DFT results

1. SrLaAg2Sn2 [P-3m1]: HSE energy of formation -0.63 eV/atom
2. LaYHgZn [F-43m]: HSE energy of formation -0.46 eV/atom
3. Ca6MgCd3InGa [I4mm]: r²SCAN energy of formation -0.37 eV/atom
4. In6As2PSb3 [C2/m]: DFT-LDA (remark: doubtful: it includes the strain energy of another functional's geometry) energy of formation -0.03 eV/atom
5. In2Te5 [I4/m]: GGA-PBEsol energy of formation -0.20 eV/atom; vs observed: In2Te5 (phase not stated): formation enthalpy -191.7 kJ/mol, or -0.2838 eV/atom
6. BaIn4Ge2Si [P4/mmm]: SevenNet-l3i5 (machine-learned potential) energy of formation -0.10 eV/atom
7. Hg6SSe4Te [P3m1]: GGA-PBEsol energy of formation -0.18 eV/atom
8. NiCoAl [Cmcm]: GGA-PBEsol energy of formation -0.37 eV/atom